Simulation summary

compound	space group	functional	result
tetragonal CdFeMo2O8	I-4	r2SCAN+U	energy above competing phases 42 meV/atom
tetragonal Li6Mn4Sb5	I-4	DFT (r2SCAN)	volume 23 Å³ per atom